Simulation summary

We ran PBE+D3(BJ) on VPt2Se4Te2 (space group C2/m) and found that its shortest bond length from Se to its first coordination sphere is 2.515 Å and its longest Se–neighbour distance in the first coordination sphere is 2.570 Å.
We ran PBE+D3(BJ) on Sb₆SeTe₈ (space group Cm) and found that its shortest bond length from Se to its first coordination sphere is 2.798 Å and its longest Se–neighbour distance in the first coordination sphere is 2.847 Å.
When MoSeTe (space group Pm) is calculated with rev-vdW-DF2, the shortest bond length from Se to its first coordination sphere is 2.539 Å and the longest Se–neighbour distance in the first coordination sphere is 2.567 Å.
We ran PBEsol on Sn₄S₂TeSe (space group Pm) and found that its shortest bond length from Se to its first coordination sphere is 2.779 Å and its longest Se–neighbour distance in the first coordination sphere is 2.800 Å.